Formula  Symmetry  System  Theory  Remark  Substitution energy [eV]
Pt5Se7Te3  P1  Sb substituting for Te (site 3 of 3), 1 in 6  rVV10  -  -0.05
CaZn2Al2  Cmme  Si substituting for Al (5-fold site), 1 in 12  BEEF-vdW  doubtful: it includes the strain energy of another functional's geometry  -0.25
Ga7PAs2Sb4  Cm, monoclinic  S atom occupying an As lattice site (site 2 of 2), 1 out of 6  LDA  doubtful: it includes the strain energy of another functional's geometry  -0.15
In3Al3P5Sb  Pm  Cd substituting for In (next to 3 P and 1 Sb), 1 in 6  PET-MAD-S 1.6 (machine-learned potential)  -  0.53